Simulation summary

At the r2SCAN+rVV10 level, the reaction Zn-O + H2S → Zn-SH + H-O of one molecule with one Zn-O bond in amorphous-phase InGaZnO₄ (at one 2 Å bond picked for a low transition state, with the attacked Zn bonded to 4 O, and the leaving O to 1 Ga, 2 Zn and 1 In at angles of 111°, 120° and 122° to the bond, with the molecule beside it, before it reacts) (remark: a learned potential made the glass; other bonds change too) shows an attacked-Zn Bader charge of 1.28 e, a Bader effective charge of the departing O atom of -1.26 e, a partial charge (Bader) on the molecule's S of -0.03 e and a Bader effective charge of the H atom that undergoes transfer of 0.04 e.